LiInMo2O8 in C2/c by r2SCAN → shear modulus G 55.7 GPa, Young's modulus 145 GPa, Poisson's ratio ν 0.30, density ρ 5.35 g/cc, bulk modulus (K) 121 GPa, universal anisotropic index 0.18; vs experimental value: LiInMo2O8 (phase not stated): density = 4.21 g/cm³ (single crystal)
Ag3IrBr2F6 in C2/m by r2SCAN → Vzz(Br) 20.0 ×10²¹ V/m², ηQ(Br) 0.60, magnitude of the Br quadrupole coupling constant 149 MHz, highest pure quadrupole resonance frequency of bromine 79.0 MHz
Zr8Ga4CN3 in No. 164 by r2SCAN → stiffness coefficient c11 278 GPa, stiffness coefficient c12 83.0 GPa, stiffness coefficient c13 94.6 GPa, stiffness coefficient c33 252 GPa, stiffness coefficient c44 106 GPa, stiffness coefficient c14 0.3 GPa
Tb2TeS2 in No. 71 by r2SCAN+rVV10 shifted to the HSE06 gap → real part of the refractive index for E ∥ a at 589 nm 2.95, real part of the refractive index for E ∥ b at 589 nm 2.53, refractive index nc at 589 nm 2.76